According to MACE-MPA-0 (machine-learned potential), Li2CuPS4 [I-42m] has a formation energy of -0.69 eV/atom.